Simulation summary

- I4/mmm Rb2CaH4(001)/P-4m2 InGaSb2(001) [zincblende (100)] interface: r2SCAN+rVV10 with HSE06 band edges valence offset (film less substrate) -2.87 eV, conduction offset (film less substrate) 1.44 eV
- Co with Al in solid solution (700 K): r2SCAN free energy of segregation to grain boundaries -0.128 eV, segregation energy at the deepest site -0.306 eV, volume added per dissolved atom 2.157 Å³
- antimony substituted for arsenic at the interface of Al0.5Ga0.5As grown on GaAs(001), impurity sheet density 1.56×10¹⁴ cm⁻²: HSE06 energy relative to the main interface site (in place of As, in the interior of GaAs) 0.00 eV, energy relative to the main interface site (in place of As, in the third atomic layer of GaAs) 0.00 eV, energy relative to the main interface site (in place of As, in the first atomic layer of GaAs) 0.07 eV, energy relative to the main interface site (in place of As, in the interior of Al0.5Ga0.5As) 0.13 eV
- Sb(0001)–SiO2(110) (rutile type) interface: r2SCAN+rVV10 with HSE06 band edges electron barrier 3.00 eV
- P6/mmm YCu5(10-10) on P63/mmc Ho(0001): r2SCAN+rVV10 work of separation 3.17 J/m², shortest distance across 2.65 Å, contact potential 0.99 eV
- Si→As substitution at the IrSi(001)/Si(111) junction interface, impurity sheet density 1.3×10¹⁴ cm⁻²: HSE06 (remark: an idealized interface; the same calculation in r2SCAN failed its lab check) shift of the electron barrier (doped less clean) -0.59 eV
- Ba on a c-BN(110) substrate: r2SCAN interface energy 2.52 J/m²
- Pm-3m CuAu3(110)/R-3c AlF3(10-14) Schottky contact: r2SCAN+rVV10 with HSE06 band edges (remark: this method failed a lab check: a barrier's change between two metals on one substrate) electron barrier 2.97 eV, hole barrier 7.78 eV